First-principles data

Within WC, zinc-blende GaN [F-43m, No. 216] (uniaxially strained by +3% along [111]) is found to have an energy difference ΔE with respect to the unstrained lattice of 11.17 meV atom⁻¹ and an axial stress under uniaxial loading (tensile positive) of 10.28 GPa. Within DFT (PBEsol), coesite (SiO2) [C2/c, No. 15] ((010) plane strained biaxially by -1%) is found to have an energy difference ΔE with respect to the unstrained lattice of 1.610 meV atom⁻¹ and a half-trace of the in-plane stress tensor (compression negative) of -2.248 GPa. Within r2SCAN meta-GGA, GaAl3N4 [P-43m] (+0.75% biaxial strain in the (001) plane) is found to have an energy difference ΔE with respect to the unstrained lattice of 1.061 meV atom⁻¹ and a half-trace of the in-plane stress tensor (compression negative) of 2.100 GPa. Cu2CdSiSSe3 [Cm] (+1.6% uniaxial strain along [100], other dimensions held) was studied in r2SCAN meta-GGA, where its energy difference ΔE with respect to the unstrained lattice equals 1.962 meV atom⁻¹ and its axial stress under uniaxial loading (tensile positive) equals 1.795 GPa. Within DFT-LDA, SiGe7 [P-4m2, No. 115] (uniaxially strained by -1% along [110]) is found to have an energy difference ΔE with respect to the unstrained lattice of 0.705 meV atom⁻¹ and an axial stress under uniaxial loading (tensile positive) of -0.979 GPa. Within MACE-MPA-0 (machine-learned potential), barium manganese antimonide (BaMn2Sb2) [I4/mmm, No. 139] (uniaxially strained by +1% along [100]) (remark: not the ground state) is found to have an energy difference ΔE with respect to the unstrained lattice of 0.434 meV atom⁻¹ and an axial stress under uniaxial loading (tensile positive) of 0.535 GPa. Within r2SCAN meta-GGA, HfTaPt10 [C2/m] (-1% biaxial strain in the (001) plane) (remark: doubtful) is found to have an energy difference ΔE with respect to the unstrained lattice of 2.899 meV atom⁻¹. H2HgNCl [Pmma, No. 51] (uniaxially strained by -1% along [010]) was studied in r2SCAN+rVV10, where its energy difference ΔE with respect to the unstrained lattice equals 0.100 meV atom⁻¹ and its axial stress under uniaxial loading (tensile positive) equals -0.170 GPa. MgIn2GeN4 [I-42m] (-0.5% biaxial strain in the (100) plane) was studied in DFT-LDA, where its energy difference ΔE with respect to the unstrained lattice equals 0.438 meV atom⁻¹ and its half-trace of the in-plane stress tensor (compression negative) equals -0.940 GPa. CaZnOS [P63mc] (+1.5% uniaxial strain along [11-20], other dimensions held) was studied in DFT (PBEsol), where its energy difference ΔE with respect to the unstrained lattice equals 1.577 meV atom⁻¹ and its axial stress under uniaxial loading (tensile positive) equals 1.965 GPa. Within PET-OMat-S (machine-learned potential), intermetallic VPt [P4/mmm, No. 123] ((001) plane strained biaxially by +2%) is found to have an energy difference ΔE with respect to the unstrained lattice of 13.23 meV atom⁻¹ and a half-trace of the in-plane stress tensor (compression negative) of 7.231 GPa. calcium magnesium nitride (Ca2MgN2) [C2/m, No. 12] ((001) plane strained biaxially by -0.5%) was studied in DFT (PBEsol), where its energy difference ΔE with respect to the unstrained lattice equals 0.415 meV atom⁻¹ and its half-trace of the in-plane stress tensor (compression negative) equals -0.790 GPa.